Calculated properties

With r2SCAN+D3(BJ), we obtain for NbS3Te3Zr2 [Cm, no. 8] a mean distance from the Nb site to its 3 nearest neighbours of 2.474 Å.